First-principles data

| crystal | theory | remark | shortest adatom–Cl bond length at the saddle point of the hop with the lowest activation energy [Å] | height above the topmost atom of the clean surface at the saddle point of the lowest-barrier hop [Å] | Hirshfeld spin moment (absolute value) of the diffusing adatom at the top of the lowest hopping barrier [μ_B] |
|---|---|---|---|---|---|
| single Cu atom adsorbed on Si(111) with a monolayer of Cl (one atop each top-layer Si atom) | r2SCAN+rVV10 | may depend on the cell and k-mesh | 2.25 | -0.68 | 0.00 |